{"formula": "Hg4Te2SSe", "sg": "Cm", "xc": "HSE06", "calculated energy gap [eV]": 0.00}